Calculated properties

Formula, Space group, Method, Density of states within about 0.2 eV of the Fermi level [states/eV per atom]
YRh2B2, "Fddd, #70", AM05, 0.433